First-principles data

formula  space group  case  method  result
Pd₃Cu₂In  Cmmm, orthorhombic  -  r²SCAN  plasma frequency ω_p 5.89 eV; rms electron group velocity at E_F 8.58 ×10⁵ m/s; ρλ 12.6 ×10⁻¹⁶ Ω m²; lowest plasma frequency ω_p 5.04 eV; Drude plasma energy (maximum over directions) 7.00 eV; ρ × λ (best axis) 9.48 ×10⁻¹⁶ Ω m²
Ca₅Pt₂Ag  I4/mcm, tetragonal  -  r²SCAN  maximum ρλ over the transport axes 23.9 ×10⁻¹⁶ Ω m²
Ca2Pt3Al9  C2/c  -  r²SCAN  electric field gradient V_zz at Ca 0.18 ×10²¹ V/m²; EFG asymmetry (Ca) 0.71; absolute value of eQV_zz/h at the calcium nucleus 0.174 MHz; maximum calcium nuclear quadrupole resonance (NQR) frequency 0.035 MHz
PdPt₅Bi  P4/mmm, tetragonal  -  r²SCAN  spectral reflectance R(λ) at 450 nm 62 %; spectral reflectance R(λ) at 550 nm 69 %; spectral reflectance R(λ) at 633 nm 70 %; spectral reflectance R(λ) at 650 nm 70 %
CoAsS  Pmn2₁, orthorhombic  -  HSE06 + SOC  largest principal hole effective mass 0.70 m₀; valence band DOS mass 0.50 m₀; effective density of states in the valence band at 300 K 9e+18 cm^-3
NiPd₅  P6̄2m, hexagonal  -  r²SCAN  mean atomic volume 14.5 Å3/atom
ScRhPtIn  I-4m2  -  r²SCAN  width of the hyperbolic region 0.00 eV; mean imaginary part of the interband dielectric function from 800 to 2500 nm 23
Y2Sc2Sn2C  I4/mmm  -  r²SCAN  PDOS(E_F) of yttrium 4d orbitals per eV per atom of Y 0.083; PDOS(E_F) of scandium 3d orbitals per eV per atom of Sc 0.042; PDOS(E_F) of tin 5s orbitals per eV per atom of Sn 0.001; PDOS(E_F) of tin 5p orbitals per eV per atom of Sn 0.012; PDOS(E_F) of carbon 2p orbitals per eV per atom of C 0.005
LaIrGe₂  Immm, orthorhombic  193Ir Mössbauer spectrum  r²SCAN  Ir Mössbauer isomer shift with respect to iridium metal 0.09 mm/s
Sr₂EuI₆  C2/m, monoclinic  -  r2SCAN+rVV10  magnitude of the Eu spin magnetic moment with spin-orbit coupling 6.91 μB; net μ_spin (SOC) 6.98 μB per formula unit
K₂CuFeCl₆  Fm3̄m, cubic  -  r2SCAN+U  magnetic moment 0.00 μB per atom
MgPd₃H  Pm3̄m, cubic  -  r²SCAN  ε″ (interband, 0.5 eV) 8.9; ε″ (interband, 0.75 eV) 12; ε″ (interband, 1 eV) 9.8; ε″ (interband, 1.25 eV) 20; ε″ (interband, 1.5 eV) 19; ε″ (interband, 2 eV) 21
Y₂Co₅Ga₂  R3̄m, rhombohedral  -  r²SCAN  N(E_F) 0.60 per eV per atom
NaMg(SO4)F·2H2O  P21/m  -  r2SCAN + SOC  valence-band spin-splitting energy 0.00 meV; VB spin-splitting coefficient α 0.00 eV Å; spin splitting of the conduction band 0.00 meV; coefficient α of the linear-in-k spin splitting in the conduction band 0.00 eV Å
ErCu(TeO₃)₂Cl  P2₁/c, monoclinic  -  r2SCAN shifted to the HSE06 gap  long-wavelength index of refraction 1.92; ε_∞ 3.69; index of refraction at 589 nm 1.96; Δn (long-wavelength limit) 0.164; birefringence value (Δn) at λ = 589 nm 0.182; V-number 32
Rb₂C₂O₄  P2₁/c, monoclinic  -  r²SCAN  C–O nearest-neighbor distance 1.26 Å; Rb–O nearest-neighbor distance 2.84 Å
SrCu₂GeS₄  Pmn2₁, orthorhombic  -  r²SCAN  Bader volume averaged over Sr sites 19.8 Å^3; Bader volume averaged over Cu sites 15.1 Å^3; Bader volume averaged over Ge sites 13.1 Å^3; Bader volume averaged over S sites 26.7 Å^3
Ba₂AmZrO₆  P4/mmm, tetragonal  -  r²SCAN  ΔH_f -3.30 eV/atom
Ba₅BiP₂  I4/mcm, tetragonal  -  HSE  computed smallest valence-to-conduction band separation at the same k-point 0.23 eV
YCo₃Cu₂  P6/mmm, hexagonal  -  r²SCAN  ε″ (interband, 0.5 eV) 51; ε″ (interband, 0.75 eV) 47; ε″ (interband, 1 eV) 47; ε″ (interband, 1.25 eV) 33; ε″ (interband, 1.5 eV) 25; ε″ (interband, 2 eV) 25
ZrTiW  Imma, orthorhombic  -  r²SCAN  shear modulus 35.5 GPa; elastic modulus 99.0 GPa; ν 0.39; density 9.61 g cm⁻³; bulk modulus (K) 154 GPa; universal anisotropy index (5G_V/G_R + K_V/K_R − 6) 1.5
Sc3ZrFe  Pnma  -  r²SCAN  mean atomic volume 21.0 Å3/atom
SrLaAgSe₃  P2₁/m, monoclinic  -  r2SCAN+rVV10  compression modulus 36 GPa
RbAuBr₄  P2₁/c, monoclinic  -  r2SCAN+rVV10  Au–Br nearest-neighbor distance 2.44 Å; Rb–Br nearest-neighbor distance 3.49 Å